Calculated properties

Within rev-vdW-DF2, the band of the Si-O stretch of O bonded to Hf and Si (mixed with the bend of OH bonded to Si; motion of the slab's own bonds; the lower in wavenumber of 2 such; 2 modes per cell) at the reacting site after the step O-H* + O-Hf(NEtMe)3* → (O)2Hf(NEtMe)2* + HNEtMe (earlier: Hf(NEtMe)4 binds at O-H and loses NEtMe as HNEtMe) on amorphous SiO2 surface with 4.1 OH groups per nm² (supercell cross-section 1.5 nm²) (remark: one small patch, and a learned potential made the glass; the product may have lower forms) is found to have an average length of the stretching bonds of 1.623 Å.
The band of the antisymmetric N-H stretch of weakly hydrogen-bonded NH2 bonded to Si (one mode per cell) at the reacting site before the step N-H* + SiCl4 → N-SiCl3* + HCl on β-Si3N4(0001) surface terminated with 6.0 NH2 and 6.0 NH per nm² (supercell cross-section 1.5 nm²) was studied in rev-vdW-DF2, where its average length of the stretching bonds equals 1.021 Å.